Simulation summary

PBE+U predicts that Sr2CrRuO6 (Cmc21) has a cell volume per atom of 12.8 Å³ per atom.
r²SCAN gives BiNiO3 (R3c) a net magnetization of 0.00 μB/atom.
r²SCAN gives NbVW2 (Fm-3m) a shear modulus G of 69.7 GPa and a Young's modulus of 191 GPa.
r²SCAN predicts that NaB2F7 (R-3) has a calculated band gap of 9.20 eV.
r²SCAN+rVV10 predicts that Ga2SeS2 (Imm2) (gap: HSE06, wavelength: 589, thickness: 500) has a calculated E_P at the smallest direct gap of 0.77 eV.
PBEsol gives NaIn2AlF6 (Fm-3m) an enthalpy of formation of -2.63 eV/atom.
HSE06+D3 predicts that beta-Ag3SBr has a cell volume per atom of 22.3 Å³ per atom.
r²SCAN gives Th4Pa3Ru3 (P63mc) an enthalpy of formation of -0.36 eV/atom.
r²SCAN gives Ra2ZnWO6 (Fm-3m) a calculated density of 9.44 g/cm3, an E_hull (compound itself excluded from the hull) of 8 meV per atom and a cohesive energy (E_coh) of 5.55 eV/atom.
PBE gives MnZn2 (Fd-3m) a maximum on-site magnetic moment of 3.67 Bohr magnetons, a magnetization of 0.00 T, an abs(P(E_F)) of 0.0 % and an energy advantage of parallel spin alignment over the best alternative arrangement of -111 meV per magnetic atom.
r²SCAN predicts that TmNi4In2 (I4/mmm) (remark: 4f moments left out) has a net magnetization of 0.00 μB/atom.
r²SCAN+rVV10 gives Cr3Si11O16Se9 (P-3m1) a shear modulus G of 18 GPa and a Young's modulus of 49 GPa.